DFT results

Ca3Pr3Th2Zn4 in P4/mmm, No. 123; DFT (r2SCAN); ρ_calc 5.88 g/cc; density of states at the Fermi energy 0.783 per eV per atom
Bi4Cu2Te in R-3m, No. 166; r2SCAN+rVV10; ρ_calc 8.73 g/cc; ΔE vs. competing phases 135 meV per atom; atomisation energy per atom 2.93 eV atom⁻¹; density of states at the Fermi energy 0.084 per eV per atom
Hf2WOs in Fm-3m; DFT (r2SCAN); ρ_calc 17.34 g/cc; ΔE vs. competing phases 230 meV per atom; atomisation energy per atom 7.45 eV atom⁻¹; density of states at the Fermi energy 0.88 per eV per atom
Be3Te5 in P4_2/mmc, No. 131; r2SCAN+rVV10; ρ_calc 5.30 g/cc; atomisation energy per atom 3.30 eV atom⁻¹
Al4Na4Si19 in I-43m, No. 217; DFT (r2SCAN); ρ_calc 2.21 g/cc; ΔE vs. competing phases 91 meV per atom; atomisation energy per atom 3.95 eV atom⁻¹
CNZr2 in C2/m, No. 12; DFT (r2SCAN); ρ_calc 6.88 g/cc; ΔE vs. competing phases 9 meV per atom; atomisation energy per atom 7.47 eV atom⁻¹; density of states at the Fermi energy 0.23 per eV per atom
HgTl3 in Pm-3m, No. 221; DFT (r2SCAN); ρ_calc 11.74 g/cc; ΔE vs. competing phases 36 meV per atom; atomisation energy per atom 1.65 eV atom⁻¹; density of states at the Fermi energy 0.62 per eV per atom
F6FeNi2 in Pbcn, No. 60; r2SCAN+U; ρ_calc 4.67 g/cc; ΔE vs. competing phases 15 meV per atom
Mg3Mn2O18Pt4Sr3 in C2/m, No. 12; DFT (r2SCAN); ρ_calc 6.14 g/cc; ΔE vs. competing phases 13 meV per atom; atomisation energy per atom 4.96 eV atom⁻¹
BaCa2Bi3 in Cmmm; rev-vdW-DF2; ρ_calc 4.81 g/cc; ΔE vs. competing phases 461 meV per atom; density of states at the Fermi energy 0.52 per eV per atom
AlNSc3 in Pm-3m, No. 221; DFT (r2SCAN); ρ_calc 3.42 g/cc; ΔE vs. competing phases -81 meV per atom; atomisation energy per atom 5.29 eV atom⁻¹; density of states at the Fermi energy 0.48 per eV per atom
Ni6Sb5Sm3 in P-6, No. 174; r2SCAN+rVV10; ρ_calc 8.49 g/cc; ΔE vs. competing phases 40 meV per atom; density of states at the Fermi energy 0.56 per eV per atom
PdPtSe2 in Pmmm, No. 47; DFT (r2SCAN); ρ_calc 8.76 g/cc; ΔE vs. competing phases 25 meV per atom; atomisation energy per atom 4.08 eV atom⁻¹
GeNiO3 in C2/c, No. 15; r2SCAN+U; ρ_calc 5.55 g/cc; ΔE vs. competing phases 27 meV per atom
Ga3In2O9Sc in P6_3cm, No. 185; DFT (r2SCAN); ρ_calc 6.17 g/cc; ΔE vs. competing phases 13 meV per atom; atomisation energy per atom 5.15 eV atom⁻¹
BF7OS in P3m1, No. 156; rev-vdW-DF2; ρ_calc 1.68 g/cc; ΔE vs. competing phases 124 meV per atom
Al3Co2Mn5V2 in Immm, No. 71; DFT (r2SCAN); ρ_calc 6.25 g/cc; ΔE vs. competing phases 40 meV per atom; atomisation energy per atom 4.14 eV atom⁻¹; density of states at the Fermi energy 0.43 per eV per atom
GeLiO5Ta in P2_1/c, No. 14; r2SCAN+rVV10; ρ_calc 5.59 g/cc; ΔE vs. competing phases 41 meV per atom; atomisation energy per atom 6.07 eV atom⁻¹
AlGaRu in I4mm, No. 107; DFT (r2SCAN); ρ_calc 7.95 g/cc; ΔE vs. competing phases 45 meV per atom; atomisation energy per atom 4.82 eV atom⁻¹; density of states at the Fermi energy 0.06 per eV per atom
Ca3Ir16LiY4 in P-43m, No. 215; DFT (r2SCAN); ρ_calc 14.00 g/cc; ΔE vs. competing phases 1 meV per atom; atomisation energy per atom 6.42 eV atom⁻¹; density of states at the Fermi energy 0.77 per eV per atom
tungsten monophosphide (WP) in I4_1md, No. 109; DFT (r2SCAN); ρ_calc 12.35 g/cc; ΔE vs. competing phases 14 meV per atom; atomisation energy per atom 6.09 eV atom⁻¹; density of states at the Fermi energy 0.47 per eV per atom; vs lab value: WP (MnP type, Pnma): density 12.06 g/cm³ (direct density measurement)
thallium arsenic selenide (Tl3AsSe3) in R3m, No. 160; r2SCAN+rVV10; ρ_calc 7.38 g/cc; ΔE vs. competing phases 88 meV per atom; atomisation energy per atom 2.89 eV atom⁻¹; vs lab value: density 7.83 g/cm³
As2Ga4O11 in P1, No. 1; r2SCAN+D4; ρ_calc 4.36 g/cc; ΔE vs. competing phases 64 meV per atom
Li2PdAg2 in I4/mmm; rev-vdW-DF2; ρ_calc 7.57 g/cc; ΔE vs. competing phases 18 meV per atom; density of states at the Fermi energy 0.25 per eV per atom